DFT results

compound	symmetry	case	theory	remark	result	experimental value
TaNbN2	Imm2	-	LDA	-	formation energy from the elements -1.5 eV per atom	-
SrCeO3	P3m1	-	r²SCAN	-	calculated energy band gap 2.2 eV	-
Ti2Sn	P63/mmc	under 7.5 GPa	GGA-PBEsol	-	cell parameter a 4.610 Å; c-axis lattice parameter 5.459 Å; D_calc 7.090 g/cm3; mean NN distance 2.684 Å; shortest Ti–X distance (X in the first shell) 2.661 Å; distance from titanium to the furthest atom in its first coordination sphere 2.991 Å	Ti2Sn (hP6, P63/mmc) at ambient pressure: a = 4.65 Å
Au2AlGaSe2Te2	-	2D sheet	GGA-PBEsol	doubtful	electron affinity χ 5.2 eV	-
ScAlO3	R3m	-	GGA-PBE	-	CBM effective mass 1.61 mₑ	-
Mg2Zn3O5	R-3m	under 6 GPa	rigid-ion Morse (force field)	-	volume 9 Å³ per atom	-
Pt3NiSi4	Pm	-	GGA-PBEsol	-	cell parameter a 5.461 Å; cell parameter along the b axis 3.527 Å; c-axis lattice parameter 5.877 Å; D_calc 11.10 g/cm3; mean NN distance 2.371 Å; β angle of the conventional unit cell 90.23 °	-
CoCu	Pmmn	-	RPBE	-	formation energy from the elements 0.1 eV per atom	-
AuZn3	Pm-3m	-	GGA-PBE	-	formation energy from the elements -0.1 eV per atom	AuZn3 (Pm-3n): formation enthalpy = -93.8 kJ/mol (298 K)
InAuSb2	P3m1	on the lattice of InGaSb2	GGA-PBE	-	lowest q = 0 optical phonon frequency ν_opt (minus sign if imaginary) 20.79 1/cm	-
NbCo6Ge6	P6/mmm	-	rev-vdW-DF2	doubtful: it includes the strain energy of another functional's geometry	formation energy from the elements -0.3 eV per atom	-
Ba2SnTiO6	P4/mmm	at 4 GPa	r²SCAN	doubtful	hole eff. mass (directional harmonic avg.) 1.448 mₑ	-